| crystal | space group | case | experimental value | functional | remark | work function φ [eV] |
|---|---|---|---|---|---|---|
| Rh | Fm-3m, no. 225 | (775) face, unreconstructed, vicinal to (111) | Rh (Fm-3m): work function = 4.98 eV (thermionic) | r2SCAN+rVV10 on rescaled PBEsol geometries | not checked against measurements; run without spin, though a magnetic state lies lower | 5.0 |